Simulation summary

Task: estimate the DFT-PBEsol result for cubic AlB₃As₄ in No. 215 (-4.5% equibiaxial strain in (001)).
Answer: cell volume per atom 14.9 Å^3/atom